Calculated properties

Task: estimate the PBE0@PBE result for SnSi₅C₆ (Pm) (-1.5% equibiaxial strain in (001)).
Answer: calculated energy band gap 2.30 eV

Task: estimate the HSE result for LaYO₃ (P3m1).
Answer: calculated energy band gap 5.55 eV

Task: estimate the GGA-PBEsol result for YAl2N3 (P-3m1) (on the lattice of YSc2N3).
Answer: calculated energy band gap 0.99 eV

Task: estimate the GGA-PBEsol result for GeSi₃ (Pmn2₁) (-1.5% equibiaxial strain in (010)).
Answer: calculated energy band gap 0.20 eV